DFT results

Within r2SCAN+rVV10 with PBEsol's Born charges and ε∞, B1 ZnO with 1 substitutional Be on the Zn sublattice per 16-formula-unit supercell (stress-free, space group R3m, pseudocubic axes a ≤ b ≤ c, single domain at 0 K and fixed strain) (remark: not checked against measurements) is found to have a permittivity between fields of ±1 MV/cm (along c) of 21.9, a polarization induced by 1 MV/cm (along c, in the stiffer sense) of 1.84 μC/cm², an energy density stored at 1 MV/cm (along c, in the stiffer sense) of 0.85 J/cm³, a polarization induced by 1 MV/cm (along c, in the softer sense) of 1.86 μC/cm² and an energy density stored at 1 MV/cm (along c, in the softer sense) of 0.98 J/cm³.

rutile TiO2 with 2 Al for Ti and 1 Mo for Ti in 8 formula units (lowest arrangement found, stress-free, space group C2, the ideal rutile cell's axes a ≤ b, single domain at 0 K and fixed strain) was studied in GGA-PBEsol (remark: the same calculation in r2SCAN+rVV10 missed its lab check; functionals give different space groups; the cell is polar, so this may be a frozen ferroelectric's response; undoped rutile TiO2 comes out much too soft), where its permittivity between fields of ±1 MV/cm (along b) equals 106, its polarization induced by 1 MV/cm (along b, in the stiffer sense) equals 9.12 μC/cm², its energy density stored at 1 MV/cm (along b, in the stiffer sense) equals 3.84 J/cm³, its polarization induced by 1 MV/cm (along b, in the softer sense) equals 9.45 μC/cm² and its energy density stored at 1 MV/cm (along b, in the softer sense) equals 4.14 J/cm³.

Within GGA-PBEsol, a (100) superlattice of anatase TiO2 and GeO2 (3 and 1 cation planes in turn, stress-free, space group Pmma, the ideal anatase cell's axes, single domain at 0 K and fixed strain) (remark: the same calculation in r2SCAN+rVV10 missed its lab check) is found to have a permittivity between fields of ±1 MV/cm (normal to the layers) of 34.4, a polarization induced by 1 MV/cm (normal to the layers) of 2.95 μC/cm² and an energy density stored at 1 MV/cm (normal to the layers) of 1.48 J/cm³.

a (001) superlattice of perovskite CaTiO3 and CaHfO3 (1 and 1 cation planes in turn, stress-free, space group P21, pseudocubic axes a ≤ b, single domain at 0 K and fixed strain) was studied in GGA-PBEsol (remark: the same calculation in r2SCAN+rVV10 missed its lab check; the cell is polar, so this may be a frozen ferroelectric's response; r2SCAN+rVV10 overestimates undoped CaTiO3's permittivity), where its permittivity between fields of ±1 MV/cm (normal to the layers) equals 42.0, its polarization induced by 1 MV/cm (normal to the layers) equals 3.63 μC/cm² and its energy density stored at 1 MV/cm (normal to the layers) equals 1.81 J/cm³.